Compound; Space group; System; Theory; Remark; Result
CuC2N2S2; -; Li(Cu) center in a sheet, sublattice concentration 1/5; RPBE; doubtful: it includes the strain energy of another functional's geometry; energy of substitution -1.79 eV
Mg2SnSiN4; I-4; -; MACE-MPA-0 (machine-learned potential); -; "G_VRH 73.66 GPa; Hill-averaged Young's modulus 188.0 GPa; C11 195.5 GPa; C12 101.9 GPa; C13 117.1 GPa; C33 196.2 GPa"
Re2SbS2; P2_1/m; -; PBE; -; density of electronic states g(E) within roughly 0.4 eV on either side of the Fermi level 0.504 states/eV per atom
(010)-oriented TiGeO4 surface; Cmmm; 6.4 Å thin film; LDA+U; -; IP 8.01 eV